DFT results

* TiN(100)/Pt(100): r²SCAN+rVV10 work of separation 3.08 J/m², shortest distance across 2.35 Å, contact potential -3.05 eV